DFT results

crystal & symmetry & theory & D(E) averaged from about 0.2 eV below to about 0.2 eV above EF [states/eV per atom] & ⟨vF⟩ [10⁵ m/s] \\
\hline
NaHg₂ & P6/mmm & LDA & 0.335 & 9.658 \\